GGA-PBE run on Rb₅KF₆ [C2/m] (remark: doubtful: it includes the strain energy of another functional's geometry) finished: energy relative to the composition-weighted average of KF and RbF in their Fm3̄m forms = 4.077 meV/atom